First-principles data

HSE06 gives orthorhombic NbWCu₂Al₄ [C222] (P-4m2 order) an average DOS within approximately ±0.4 eV of the Fermi level of 0.444 states/eV per atom.
optB88-vdW gives Cu8In3Sn [R3m] an average DOS within approximately ±0.4 eV of the Fermi level of 0.257 states/eV per atom.
HSE06 predicts that orthorhombic Pt₃Rh₂Al [Cmmm] has an average DOS within approximately ±0.4 eV of the Fermi level of 0.790 states/eV per atom.
r2SCAN predicts that tetragonal AgTl₅ [I4/mcm] has an average DOS within approximately ±0.4 eV of the Fermi level of 0.421 states/eV per atom, a VRH shear modulus G of 4.46 GPa, a Hill Young's modulus E_H of 12.80 GPa, a single-crystal elastic constant C11 of 36.96 GPa, a single-crystal elastic constant C12 of 30.47 GPa and a single-crystal elastic constant C13 of 28.13 GPa.
WC predicts that Magnéli phase Ti₉O₁₇ (+2% biaxial strain in the (010) plane, other dimensions held) has an average DOS within approximately ±0.4 eV of the Fermi level of 0.548 states/eV per atom.
r2SCAN+rVV10 gives HfZr3STe7 [P3m1] an average DOS within approximately ±0.4 eV of the Fermi level of 0.257 states/eV per atom.
WC gives tetragonal Cr₃Pt₁₂Al [P4/mmm] an average DOS within approximately ±0.4 eV of the Fermi level of 0.966 states/eV per atom, a spin polarisation of the electronic states near the Fermi level of 51.90 % and a maximum local spin moment of 2.633 μ_B.
OFR2 gives orthorhombic Zr₆FeCd₅ [Immm] (at 6 GPa) an average DOS within approximately ±0.4 eV of the Fermi level of 0.727 states/eV per atom.
rSCAN predicts that monoclinic V₃SnO₈ [P2] has an average DOS within approximately ±0.4 eV of the Fermi level of 0.286 states/eV per atom, a spin polarisation of the electronic states near the Fermi level of 99.69 % and a maximum local spin moment of 1.167 μ_B.
PBEsol predicts that orthorhombic Mo₃RuIrPt [Amm2] (at 4 GPa) has an average DOS within approximately ±0.4 eV of the Fermi level of 0.765 states/eV per atom.
TPSS gives trigonal Al₃B₅P₅As₃ [P3m1] an average DOS within approximately ±0.4 eV of the Fermi level of 0.089 states/eV per atom.
r2SCAN gives hexagonal Au₉InSn₂ [P-6m2] (-3% biaxial strain in the (0001) plane) an average DOS within approximately ±0.4 eV of the Fermi level of 0.308 states/eV per atom and an average in-plane stress (σ_xx + σ_yy)/2 (tensile > 0) of -1.350 GPa.
N12 gives rhombohedral FeCoRuGe [R3m] an average DOS within approximately ±0.4 eV of the Fermi level of 0.949 states/eV per atom, a spin polarisation of the electronic states near the Fermi level of -53.46 % and a maximum local spin moment of 2.718 μ_B.
SG4 predicts that triclinic ScICl [P1] (+1.5% biaxial strain in the (001) plane) (remark: doubtful: the average over energy may be far from the value at the Fermi level itself, and can even change the other way) has an average DOS within approximately ±0.4 eV of the Fermi level of 0.660 states/eV per atom.
r2SCAN gives tetragonal Zr₈FeCoZn₂ [I4/mmm] an average DOS within approximately ±0.4 eV of the Fermi level of 0.768 states/eV per atom, a spin polarisation of the electronic states near the Fermi level of -13.77 %, a VRH shear modulus G of 49.38 GPa, a Hill Young's modulus E_H of 128.7 GPa, a single-crystal elastic constant C11 of 161.2 GPa and a single-crystal elastic constant C12 of 88.87 GPa.
PBEsol predicts that cubic SrNi₃O₄ [Pm-3n] (on the lattice of CaNi3O4) has an average DOS within approximately ±0.4 eV of the Fermi level of 0.443 states/eV per atom and a maximum local spin moment of 0.000 μ_B.